diffusion of the Al self-interstitial along the Σ3 (112)[1-10] symmetric tilt grain boundary in CsCl-type RuAl; r2SCAN meta-GGA (remark: not checked against measurements; the defect's lowest form includes an antisite, and might come apart; a path might leave an antisite behind); minimum migration barrier over directions, relative to the bulk value: -0.12 eV; migration barrier in the easiest direction minus the bulk's, plus the segregation energy: -1.06 eV
CCHCHCCHC(C)O* → CCHCHCCHCO* + C* on Rh(211); harmonic transition-state theory on RPBE//rev-vdW-DF2; log10(k$_f$/s⁻¹) at 200 °C: 5.6; log10(k$_f$/s⁻¹) at 300 °C: 7.0; log10(k$_f$/s⁻¹) at 400 °C: 8.0; log10 of the backward rate constant in site⁻¹ s⁻¹ at 300 °C and unit coverages: 0.6
CoCp(CO)2 adsorbed on amorphous Al2O3 with 7.2 F per nm², coverage 0.90 per nm², intact; RPBE-D3//r2SCAN+rVV10 (remark: not checked against measurements; one small patch, and a learned potential made the glass; the surface is metastable, as it has a lower form; a bond of the surface opens); E$_{slab}$+ads − E$_{slab}$ − E$_{ads}$,free: -1.15 eV
bare Si(100), with buckled dimers (p(2×2)), surface Si atom (bonded to 3 Si; level with the surface's top heavy atom; one of 4 alike); r2SCAN+rVV10; shortest Si-Si bond distance: 2.34 Å; length of the longest silicon–silicon bond: 2.38 Å
amorphous InGaZnO$_4$ generated with a cooling rate of 270 K/ps, In atom (bonded to 6 O; 3.07 Å from the defect) at an O vacancy holding two H (charge +2; as one H on metal and a hydroxyl; the missing O was bonded to 2 In and 2 Ga; nearest metals Ga at 1.8 Å, In at 2.0 Å, Ga at 2.4 Å, In at 2.6 Å and In at 3.7 Å); r2SCAN meta-GGA (remark: not checked against measurements; a learned potential made the glass; without the cell's charged background, about 0.2 eV higher per unit of positive charge; with the core hole its sign may differ); initial-state In 1s core-level shift (CLS) from the mean In binding energy in the defect-free film: -0.03 eV; defect-induced initial-state shift in the In 1s binding energy of the same atom: 0.16 eV
bare Co(0001), reaction Hf(NMe2)4 → C8H23HfN4* + H* (by C-H scission; Hf(NMe2)4 = tetrakis(dimethylamido)hafnium) at a full inhibitor layer of acetic acid (bound by AcOH → C2H3O2* + ½ H2; 6.8 per nm²), 1.47 nm² cell; optB88-vdW//r2SCAN+rVV10 (remark: not checked against measurements; the inhibitors move aside, over an unknown barrier); apparent barrier (transition state vs. separated reactants): 1.07 eV; reaction barrier from the adsorbed state: 1.89 eV
tungsten (W) (Im$\bar{3}$m), (750) facet, unreconstructed, vicinal to (110); DFT (PBEsol) (remark: not checked against measurements); surface energy per unit area: 3.88 J m-2; vs lab value: W (Im-3m): mean surface energy 3 J/m²
SiOCH model surface of methylated a-SiO$_2$ (2.8 Si-CH$_3$/nm², 1.4 OH/nm²), reaction [C4H12NSi]* + Ru(chd)(CO)3 → [C4H12NSi]Ru(chd)(CO)2* + CO (Ru(chd)(CO)3 = tricarbonyl(1,3-cyclohexadiene)ruthenium) at a full inhibitor layer of bis(dimethylamino)dimethylsilane (bound by SiMe2(NMe2)2 + H* → SiC4H12N* + C2H7N; 0.7 per nm²), 1.45 nm² cell; ωB97M-V//r2SCAN+rVV10 (remark: not checked against measurements; one patch of a glass that a learned potential made; the slab may have a lower form); energy of the adsorbed products relative to the separated reactants: 0.30 eV; overall reaction energy, separated reactants to separated products: 0.45 eV
clean, distorted cubic TaN(100) surface, C atom (in C4F2; bonded to F and C, and to N of the surface) of reacted hexafluorobutadiene (split into C4F2 (on N and Ta) and 4 × F (on Ta)), coverage 0.65 per nm²; r2SCAN on r2SCAN+rVV10 geometries (remark: the thin slab distorts; the surface is metastable, as it has a lower form; other products may be lower); Q$_{Bader}$ of C (ground state): 1.05 e; Bader charge of C with the core hole (hole charge included): -0.09 e; gain in QTAIM electron population of the adsorbate due to the core hole (exaggerates the charge transfer): 1.44
clean copper (111) surface, HfCl4 adsorbed on a full inhibitor layer of HCOOH (bound by HCOOH → CHO2* + ½ H2; 6.7 per nm²), 1.48 nm² cell, gas at 10 Pa; transition-state theory on optB88-vdW//r2SCAN+rVV10 (remark: not checked against measurements; the inhibitors move aside, over an unknown barrier; with estimated vibrations); log10 of the equilibrium fractional coverage of the molecular (non-dissociated) precursor state at 250 °C, ignoring its reactions: 0.0
HfNi$_4$As$_2$ (P4$_2$/mnm), r2SCAN structure; r2SCAN + spin-orbit coupling; product of bulk resistivity and electron mean free path for current along a, with constant mean free path: 15.0 ×10⁻¹⁶ Ω m²; c-axis ρ₀λ figure of merit in the constant-mean-free-path approximation: 9.36 ×10⁻¹⁶ Ω m²; resistivity × mean free path (constant MFP, based on direction-averaged conductivity): 12.5 ×10⁻¹⁶ Ω m²
ruthenium (Ru) (P6$_3$/mmc), Ti diffusion via vacancies, on Ru's site, paired with a vacancy of Ru; r2SCAN meta-GGA; net atomic charge of Ti from Bader analysis, lowest-energy state: 1.45 e; magnetic moment of the titanium atom in the minimum-energy configuration: 0.0 μB; relaxation volume in the lowest-energy state: -2.3 Å3; nearest titanium-ruthenium separation in the lowest-energy state: 2.61 Å
gas-phase dissociative electron attachment e⁻ + InMeI2 → InI2⁻ + CH3; CCSD(T)//ωB97X-D3(BJ) (remark: not checked against measurements); thermochemical threshold at 0 K: -0.80 eV
the aqueous conversion of [Cu(C7H3NO4)(H2O)2] (square pyramidal, doublet, ligand bound by 2 carboxyl O and 1 ring N) to [Cu(C7H3NO4)(H2O)3] (octahedral, doublet, ligand bound by 2 carboxyl O and 1 ring N), balanced by liquid water; ligand, in any protonation state: dipicolinate; ωB97M-V/SMD//B3LYP-D4 with 12 explicit outer waters and a learned potential's vibrations (remark: not checked against measurements; unsure by about 10 kJ/mol); ΔG°(25 °C): 1.0 kJ mol⁻¹
elementary step CH$_2$CHC* + * → CHCHC* + H* on θ-CuAl$_2$(001) with Al termination; rev-vdW-DF2 (remark: this method missed its lab check); reaction barrier measured from the adsorbed reactant: 1.41 eV
a-GaZnO (Ga:Zn = 1:1), O atom (bonded to 2 Ga and 1 Zn; 2.69 Å from the defect) at interstitial H (charge -1; as H on metal; nearest metals Ga at 1.6 Å, Ga at 2.2 Å, Ga at 3.0 Å, Zn at 3.1 Å and Zn at 3.3 Å); r2SCAN meta-GGA (remark: such values missed their lab check; a learned potential made the glass; usually not the lowest form at this charge); C_Q (e²qQ/h) of ¹⁷O: 5.08 MHz; asymmetry parameter of the nuclear quadrupole interaction: 0.35
the gas-phase reaction BiCl2(NEt2) → BiCl2 + NEt2; CCSD(T)//PBE0-D3(BJ) (remark: not checked against measurements); ΔH$_{diss}$(298 K) of the bond: 196.1 kJ mol⁻¹
clean molybdenum (110) surface, reaction Mo(NtBu)2(NMe2)2 → Mo(NtBu)2(NMe2)* + NMe2* (Mo(NtBu)2(NMe2)2 = bis(tert-butylimido)bis(dimethylamido)molybdenum) at a full inhibitor layer of butanal (bound by butanal → C4H7O* + ½ H2; 5.9 per nm²), less one molecule per cell,, 1.54 nm² cell; rev-vdW-DF2//r2SCAN+rVV10 (remark: not checked against measurements; a structure isn't fully relaxed; from a constrained structure, not a true saddle); apparent barrier (transition state vs. separated reactants): 4.80 eV; reaction barrier from the adsorbed state: 5.43 eV; increase in TS energy caused by the inhibitor, relative to the uninhibited surface, each at its best site: 8.81 eV
gaseous GaH(NMe2), name: (dimethylamido)hydridogallium; ωB97X-D3(BJ); stockholder (Hirshfeld) charge on Ga: 0.30 e; net Hirshfeld charge on the single-atom hydrogen ligand of the central gallium: -0.12 e; Hirshfeld charge of the dimethylamido group: -0.18 e; Hirshfeld spin on Ga: 0.77; unpaired spin population on the terminal H of the central Ga from Hirshfeld analysis: 0.13; Hirshfeld spin on the dimethylamide ligand: 0.10
Al-doped rutile TiO$_2$ with 2 Al replacing Ti and 1 O vacancy per 16 formula units, lowest arrangement found, (101) film at -2% biaxial strain, space group P1, the ideal rutile cell's axes; DFT (PBEsol) (remark: not checked against measurements; the rutile cell can't hold a distortion that may lower it; for one orientation of the dopants; undoped rutile TiO2 comes out much too soft; includes local shifts around the defects); avg. Ti polar shift ∥ a: 0.031 Å; average Ti polar off-centering along b: 0.032 Å; c component of the average Ti polar displacement: 0.009 Å
La_Hf–V_O pair at the 180° domain wall lying in the (010) plane of the polar o-phase (Pca2₁) of HfO$_2$, with the tetragonal pattern reversed and the polar layers in register, which is locally Pbca, charge +1, defect at (0, 0, 0) and (0.25, -0.25, 0.25) of the non-polar parent's cell, 3-fold O site, one defect per 53 Å² of wall, wall moving with oxygen crossing the cation plane; r2SCAN on r2SCAN+rVV10 geometries (remark: not checked against measurements; the defect's form is only metastable; uncorrected for its images' field, which can attract the wall); energy barrier for the DW to step through the point defect, easy direction of motion: 0.783 eV; energy barrier for the DW to step through the point defect, hard direction of motion: 0.969 eV; overall energy barrier for the domain wall to pass the defect, easier direction: 1.042 eV; E$_a$ for domain-wall motion past the defect (overall, hard direction): 1.111 eV
4H-silicon carbide (P6$_3$mc), Ni on the Si site, 4H polytype, charge +1, spin 1/2, on the hexagonal site of Si, about Cs symmetry, nucleus: C with 3 Si at 1.87 to 1.88 Å and 1 Ni at 1.94 Å, 1.94 Å from the atom with the most spin; r2SCAN on HSE06 geometries (remark: in a test radical the isotropic part was over 25% off the all-electron value); A$_{iso}$(¹³C): 72.8 MHz; axial component b of the carbon-13 hyperfine tensor (A∥ = a + 2b): 24.9 MHz
combined attack by HF(aq) and H$_3$O⁺(aq) on the SiON model cluster Si(OSiH$_3$)$_2$(NH$_2$)-OSiH$_3$ with rupture of the Si–O bond, 3 further explicit waters, etchant at 1 mol/L, its parts already together, associative path; PBE0-D3(BJ)/SMD//B3LYP-D4 (remark: this method missed its lab check; the change with temperature is unreliable; probably overstates the barrier, as another protonated group would leave first); lg(k/s⁻¹) per bond from Eyring theory at 80 °C and c(preassociated etchant) = 1 mol/L: 6.5
coincidence interface of Cu(111) with Ti-terminated TiN(111), matched at 4:3 surface cells, rotated by 30°, TiN strained by -2.4% and -2.4%; RPBE (remark: not checked against measurements; an idealized interface); work of separation on the Cu side of the interface, with the Cu interfacial layer left behind: 2.13 J m-2
electron-impact ion-pair formation from gas-phase ScH$_2$(OH) yielding ScH$_2$⁺ and OH⁻; PBE0-D3(BJ)//ωB97X-D3(BJ) (remark: not checked against measurements; a ground state's spin is unsure); thermochemical threshold at 0 K: 10.60 eV
boron nitride (BN) (F$\bar{4}$3m), interstitial Ru atom, in the lowest form on its migration path; DFT (PBEsol) (remark: not checked against measurements); lowest principal value of the defect elastic dipole, q = +2, Fermi energy at the valence-band maximum (expansion positive): 34.2 eV; middle of the three eigenvalues of the elastic dipole P, charge state q = +2, Fermi level pinned at the VBM, P > 0 for expansion: 51.9 eV; maximum eigenvalue of the elastic dipole tensor P$_{ij}$ for q = +2 and E$_F$ = E$_{VBM}$ (positive = expansive): 74.4 eV
WS$_2$ (3 ML, layer sequence AbA BcB AbA), sites lettered from the bottom, anions in capitals, doped by two symmetric gates, carriers at 300 K, atoms held fixed; rev-vdW-DF2 with spin-orbit coupling (remark: not checked against measurements; rough if the carriers fill a light pocket); μ − E$_{VBM}$ at an areal hole density of 3×10¹³ cm⁻²: -92 meV; μ − E$_{VBM}$ at an areal hole density of 1×10¹³ cm⁻²: -20 meV; μ − E$_{VBM}$ at an areal hole density of 0.3×10¹³ cm⁻²: 23 meV; Fermi level (CBM set to zero) when doped with 0.3×10¹³ electrons per square centimetre: -51 meV; Fermi level (CBM set to zero) when doped with 1×10¹³ electrons per square centimetre: -16 meV; Fermi level (CBM set to zero) when doped with 3×10¹³ electrons per square centimetre: 27 meV
nitrided SiO$_2$ layer on Si(001), Si dangling bond (backed by three Si, a model of the Pb1 centre) near the interface, 0.6 Å into the Si from interface 2; TASK (remark: one site in one model; one charge is only metastable; the same calculation in HSE06 failed its lab check); thermodynamic transition level ε(+1/0) relative to the Si valence band maximum: -0.48 eV
gas-phase dissociative electron attachment e⁻ + InMe(NH2) → InMe⁻ + NH2; PBE0-D3(BJ)//ωB97X-D3(BJ) (remark: not checked against measurements); thermochemical threshold at 0 K: 1.40 eV
HCHO adsorbed on Si-terminated TaSi2(10-12); RPBE//rev-vdW-DF2 (remark: the same calculation in rev-vdW-DF2 missed its lab check on binding energies; the surface itself rearranges); harmonic ΔG$_{ads}$ at 200 °C, 10 Pa: 0.22 eV; harmonic ΔG$_{ads}$ at 300 °C, 10 Pa: 0.49 eV; harmonic ΔG$_{ads}$ at 400 °C, 10 Pa: 0.75 eV
H-adsorbed TiN(100) (θ = 5.6 H/nm², initially adsorbate-free surface), removal of one surface atom as TiH(g), 0.71 nm² cell; RPBE//r2SCAN+rVV10 (remark: not checked against measurements; a rebuilt layer, which a real surface needn't reach; an upper bound); energy cost of removal at the easiest site found, with any ligands abstracted from the surface: 6.59 eV
ditantalum silicide (Ta$_2$Si) (I4/mcm), Ta–vacancy pair on the Si sublattice; r2SCAN meta-GGA (remark: this method missed its lab check on diffusion in compounds); activation energy for migration along [001]: 2.50 eV; activation energy for diffusion along c (formation + migration), stoichiometric crystal at 300 °C: 7.83 eV; migration energy along c, referenced to the lowest-energy metastable state on the migration path: 1.67 eV